First-principles data

Q: What does hybrid DFT (HSE06) give for Ga substituting for Ni in NiC4N6 (space group P42/mnm) (1 in 4) (remark: doubtful: it includes the strain energy of another functional's geometry)?
A: The energy of substitution is 1.96 eV.

Task: estimate the DFT (r2SCAN) result for a (100)-oriented film of CrMoW (about 9 Å thick (on the ordered crystal's own axes), with Fe for the outermost Cr).
Answer: magnetization M 0.16 μB per atom

Q: What does DFT (r2SCAN) give for BaPdS6 (space group P-1)?
A: The volume per atom is 30.0 Å³/atom.

Q: What does DFT (r2SCAN) give for CaCuMg (space group P4/nmm, tetragonal)?
A: The length of lattice vector a is 4.270 angstrom and the length of lattice vector c is 7.592 angstrom.